When Cd$_{2}$GeSiP$_{4}$ (I$\bar{4}$) is calculated with MACE-MPA-0+D3(BJ) (machine-learned potential), the incompressibility is 81 GPa.
We ran DFT (PBEsol) on NaRhF6 (Fm-3m) and found that its incompressibility is 20 GPa.
We ran rVV10 on In$_{5}$GaSe$_{3}$S$_{3}$ (Cm) and found that its incompressibility is 29 GPa.
When ZrTa$_{2}$Ir$_{2}$Ga$_{2}$ (R$\bar{3}$m) is calculated with PET-OMat-S (machine-learned potential), the incompressibility is 140 GPa.
When Ti$_{4}$Al$_{3}$ (P6$_{3}$/m) is calculated with EAM (force field), the incompressibility is 77 GPa.
We ran DFT (PBEsol) on Ti$_{3}$FeN (Cmcm) and found that its incompressibility is 205 GPa.
When NbSn3S8 (C2/m) is calculated with rVV10, the incompressibility is 37 GPa.
When PtAu$_{4}$Ag (Cmc2$_{1}$) is calculated with DFT (PBEsol), the incompressibility is 180 GPa.
When ordered In$_{0.4}$Al$_{0.6}$P (C2) is calculated with DFT (PBEsol), the incompressibility is 79 GPa.
When Al$_{5}$P$_{2}$AsSb$_{2}$ (Imm2) is calculated with DFT (PBEsol), the incompressibility is 68 GPa.
We ran DFT (PBEsol) on CaZnCl4 (I41/a) and found that its incompressibility is 42 GPa.
When Ba2Sr6Ca (C2/m) is calculated with DFT (PBEsol), the incompressibility is 12 GPa.
We ran SevenNet-0 (machine-learned potential) on Sr4CdCuP2As2 (Cm) and found that its incompressibility is 41 GPa.
When Fe2Co2Ni5Au3 (Cm) is calculated with EAM (force field), the incompressibility is 142 GPa.
When Sc$_{2}$Co$_{2}$Si (C2/c) is calculated with MACE-MPA-0 (machine-learned potential), the incompressibility is 115 GPa.
We ran DFT (PBEsol) on MgZn$_{2}$Al$_{3}$Sb$_{3}$Te$_{3}$ (Cm) and found that its incompressibility is 49 GPa.